## Zr3Nb2Ge3 [P63/mcm]
r2SCAN results
minimum plasma frequency over all directions: 2.04 eV
largest principal plasma frequency: 3.37 eV
plasma frequency along the a axis: 2.04 eV
Drude plasma frequency for E ∥ b: 2.04 eV
Drude plasma frequency for E ∥ c: 3.37 eV
rms Fermi velocity: 2.89 10⁵ m/s